DFT results

defect chalcopyrite HgAl2S4 by r2SCAN+rVV10 => electron density-of-states effective mass 0.29 m0, lightest principal electron mass 0.25 m0, electron effective mass in the heaviest direction 0.45 m0, CB to CB+1 separation ΔE at the CBM k-point 1.40 eV, DOS effective mass md* for holes 7.46 m0, hole effective mass in the lightest direction 2.30 m0
KCa4(BO3)3 (Amm2) by r²SCAN => electronic part of the relative permittivity (εel) 2.99, wavenumber of the softest optical phonon 45 cm⁻¹, max. Gamma-point phonon frequency (incl. LO/TO splitting) 1420 cm⁻¹, 1/ε∞ − 1/ε_0 0.295
KCuAl2Te4 (Ama2) by r2SCAN+rVV10 => mass density 4.42 g/cm^3, energy above the lowest-energy combination of other phases 56 meV per atom, cohesion energy 3.44 eV atom⁻¹
NaZnVO4 (I-4) by r²SCAN => max. k_t² 1.8 %, maximum longitudinal piezoelectric strain coefficient 8.3 pC/N, piezoelectric coefficient e33 along the direction of its maximum 0.28 C/m2, maximum longitudinal piezoelectric voltage coefficient 136.7 mV m/N, hydrostatic charge constant (dh) 0.0 pC/N, maximum shear-mode piezoelectric charge coefficient 26.3 pC/N
Ac2ScAlO6 (Fm-3m) by r2SCAN+rVV10 (remark: without LO-TO splitting) => ω_max(Γ) 769 cm⁻¹
Ni2Po2I (R-3m) by r²SCAN => net transport spin polarization along the majority-spin direction 0.0 %
Tl2PoO3 (Pnma) by r2SCAN+rVV10 => volume per atom 20.1 Å³/atom
CsSn(OH)3 (R3) by r2SCAN+rVV10 => volume per atom 20.6 Å³/atom
NaBiTeO6 (P312) by r²SCAN => magnetic moment per atom 0.00 μB/atom
ScSBr (P42/mmc) by r²SCAN => calculated Kane energy EP of the lowest direct interband transition 0.00 eV
YNiSi (Pnma) by a learned potential, at 300 K with vibrations, on a structure that the potential relaxed and DFT didn't => volume at room temperature from a machine-learned potential including vibrational effects 17.04 Å³/atom
Cs3AgAuI5 (Pnma) by HSE06 => calculated electronic band gap 3.58 eV